Crystal  Space group  System  lab value  Functional  Remark  Result
PtSnS4  P-3m1, No. 164  -  -  r2SCAN+D3(BJ)  -  hole mass (harmonic mean over directions) 1.106 m_e
C6H16O4P2  P-1, No. 2  at 4 GPa  -  HSE06+D3  -  longest distance from C to its first shell of neighbours 1.095 Å; change in volume -15.06 %
Zr2SrBaO6  Amm2, No. 38  +2% biaxial strain in the (100) plane  -  mBJ  doubtful: the result may have an error that comes from the set-up or the analysis  hole mass (harmonic mean over directions) 1.696 m_e
Ir3MoHf4  I4/mmm, No. 139  -  -  r2SCAN+SOC  -  density of states within about 0.2 eV of the Fermi level 0.343 states/eV per atom
VNbO5  P4/nmm, No. 129  -  -  r²SCAN  doubtful  mean electron effective mass 0.98 m_e
Ga4AlN2As3  Imm2  -  -  r²SCAN  -  transverse speed of sound in a polycrystal 3.361 km/s; elastic Debye temperature 429.9 K
Nb2PbLi2O7  I4/mmm, No. 139  -  -  TASK  -  mean electron effective mass 0.49 m_e
CTe2  P4_2/mnm, No. 136  at 4 GPa  -  r2SCAN+D3(BJ)  -  lattice constant a 6.357 Å; lattice constant c 4.155 Å; density 5.285 g/cm³; mean distance to the nearest neighbour 1.902 Å; shortest distance from C to its first shell of neighbours 1.902 Å; longest distance from C to its first shell of neighbours 1.902 Å
PbMgKCs  Ama2, No. 40  -  -  GGA-PBEsol  -  transverse speed of sound in a polycrystal 1.184 km/s; elastic Debye temperature 112.2 K
CuLa2O4  Cmce, No. 64  +3% uniaxial strain along [010], other dimensions held  -  r²SCAN  -  density of states within about 0.4 eV of the Fermi level 0.135 states/eV per atom; energy relative to the unstrained cell 8.629 meV/atom; uniaxial stress, positive in tension 6.933 GPa
LiAs3O8  C2/m, No. 12  -1.5% biaxial strain in the (001) plane  -  HSE  -  computed smallest direct gap 3.391 eV
ilmenite-type MgGeO3  -  +1% uniaxial strain along [0001]  unstrained MgGeO3 (phase not stated): refractive index = 1.755 (at 589 nm, middle principal value)  HSE06+BSE  -  refractive index at 589 nm with excitons 1.924
Pt7Fe2Mn5  P4/mmm, No. 123  -  -  HSE  not the ground state  computed band gap 0.00 eV
Al4AuNiSr2  Amm2, No. 38  -3% biaxial strain in the (001) plane, other dimensions held  -  GGA-PBEsol  -  computed band gap 0.00 eV
NbGeC2  P3m1, No. 156  +2% biaxial strain in the (0001) plane, other dimensions held  -  r²SCAN  -  mean distance to the nearest neighbour 2.047 Å; shortest distance from C to its first shell of neighbours 2.018 Å; longest distance from C to its first shell of neighbours 2.187 Å
CdCrF6  R-3  on the lattice of CdMoF6  -  HSE  -  largest spin moment on one atom 1.749 μB